## CaAg₄In₂Ga (#166)
DFT (r2SCAN) results
volume: 20.9 Å³/atom